Computed values

[r2SCAN] MnFe2Ni9 (P4/mmm, No. 123): net magnetic moment μ = 1.4 μB per atom